Computed values

compound	system	method	remark	result
Ga-Zn-O in the amorphous phase (Ga:Zn at. ratio 1:2)	Zn atom (bonded to 4 O at 1.91 to 2.04 Å), defect-free, melt-quenched sample 1	r2SCAN with semicore states	such values missed their lab check; a learned potential made the glass	C_Q(⁶⁷Zn) 17.9 MHz
tetragonal (P42/nmc) HfO2 with Y on 12.5% of the cation sites and F on 6.25% of the anion sites	stress-free, one quasi-random Hf28Y4O60F4 cell	r2SCAN+rVV10	the tetragonal cell is distorted, and is tetragonal only on average	density 9.779 g/cm^3; effective polar vibrational mode frequency 218 cm⁻¹
surface reaction RhCl₂_ads → RhCl_ads + Cl_ads on RhAl(110), Al/Rh termination	-	harmonic transition-state theory on rev-vdW-DF2	this method missed its lab check on barriers	log10 of the forward rate coefficient in s⁻¹ at 200 °C 9.3; log10 of the forward rate coefficient in s⁻¹ at 300 °C 10.0; log10 of the forward rate coefficient in s⁻¹ at 400 °C 10.4; 300 °C reverse rate constant per site at unit coverages, log10(k/s⁻¹) 11.5
gas-phase oxidative addition of SiH₂Cl₂ to CuCl to form CuH(SiHCl₂)Cl	-	PW6B95-D3(BJ)//ωB97X-D3(BJ)	the same calculation in ωB97M-V missed its lab check on transition metals' reaction enthalpies; a species has a lower, rearranged form; the path may end in a higher isomer of the product; a species is a high-lying triplet, not what would really form	molar reaction enthalpy Δ_rH at T = 298 K 188.8 kJ mol⁻¹